Computed values

Crystal, Symmetry, Method, Shear modulus [GPa], Young's modulus [GPa]
CaOs4B4, "P42/n, #86", r2SCAN, 93, 248
ordered Na0.125Li0.875Mg0.5Cd0.5Bi, "Cm, #8", r2SCAN+rVV10, 21, 53
LiSc2CoC4, "Immm, #71", PBEsol, 98, 246
Al4As2S3, "Imm2, #44", r2SCAN+rVV10, 29, 72